Compound & System & Method & Remark & Surface energy per unit area (mean of both faces, relative to the crystal and free HCl at 0 K) [J/m2] & Energy relative to bulk cubic fluorite (Fm-3m) and free HCl at 0 K [meV per cation] & E$_{ads}$ per HCl on the clean slab (negative if exothermic) [eV] \\
\hline
free-standing fluorite (Fm-3m) CeO$_2$(111) slab with 5 cation layers & 3 HCl adsorbed on each surface per 51 Å² cell & one-shot HSE06 on r2SCAN+rVV10 orbitals and geometries & not checked against measurements & -0.1 & -46.9 & -1.009 \\